Computed values

Pb7Bi2VO12 (C2) by r2SCAN → net magnetization 0.04 Bohr magnetons per atom
cubic MnAu (#221), -0.5% strain applied along the [001] axis by LDA → net magnetization 0.00 Bohr magnetons per atom